DFT results

Si dangling bond with two Si and one O back bonds near the Si(001)/SiO2 interface, 1.2 Å into the Si from interface 1, total charge 0, reaction: Si-H + NH3 → Si-NH2 + H2
functional: HISS
remark: one path at one site in one model; not checked against measurements
initial state (IS) energy with the noninteracting neutral passivated defect and NH3 gas molecule as the reference: -0.06 eV
saddle-point energy measured from the neutral passivated site and a gas-phase NH3 molecule at infinite separation: 0.87 eV
EFS relative to isolated neutral passivated site + NH3(g): -0.18 eV